First-principles data

DFT (r2SCAN) predicts that ZrPt6Al in P4/mmm has an E_f of -0.93 eV atom⁻¹.
DFT (r2SCAN) predicts that ZnZr2F11 in C2/c has an E_f of -3.37 eV atom⁻¹.
DFT (r2SCAN) gives ordered Zr0.75Ti0.25Au in #99 an E_f of -0.55 eV atom⁻¹.
When LaRh (Cmcm) is measured, the formation enthalpy is -113 kJ/mol, or -0.584 eV/atom (298 K, high temperature calorimetry). DFT (r2SCAN) predicts that LaRh in Cmcm has an E_f of -0.77 eV atom⁻¹.